Computed values

At the r2SCAN+rVV10 level, Rb2(NH2)Cl (Cmcm) shows a volume of 19 Å³ per atom.
At the DFT (r2SCAN) level, SrNb2O5 (I4/mmm) shows a volume of 13 Å³ per atom.
At the r2SCAN+rVV10 level, CuIn3Te5 (Cc) shows a volume of 33 Å³ per atom.
At the DFT (r2SCAN) level, Sr3Sc2P4 (C2/c) shows a volume of 28 Å³ per atom.
At the DFT (r2SCAN) level, Hf3TiN5 (P21/m) shows a volume of 12 Å³ per atom.
According to DFT (r2SCAN), SrCu2Sn2Bi4 (Cmmm) has a volume of 28 Å³ per atom.
At the r2SCAN+rVV10 level, CuPt3CrS5 (P1) shows a volume of 18 Å³ per atom.
At the hybrid DFT (HSE06) level, CsBeVS3 (Cmcm) shows a volume of 22 Å³ per atom.
At the DFT (r2SCAN) level, Heusler Cu2HfAl (Fm-3m) shows a volume of 15 Å³ per atom.
According to hybrid DFT (HSE06), CuMg4V2O10 (C2) has a volume of 11 Å³ per atom.
At the DFT (r2SCAN) level, Ni2Pd4Te (I4/mmm) shows a volume of 15 Å³ per atom.
At the DFT (r2SCAN) level, Cu4IrO4 (Fmmm) shows a volume of 11 Å³ per atom.
According to DFT (r2SCAN), LaCoC (P21/c) has a volume of 16 Å³ per atom.
At the r2SCAN+rVV10 level, Ni3In2Bi5 (P-1) shows a volume of 26 Å³ per atom.
According to DFT (r2SCAN), CuGaO3 (R-3m) has a volume of 10 Å³ per atom.
At the r2SCAN+U level, barium trititanate (R-3m) shows a volume of 12 Å³ per atom.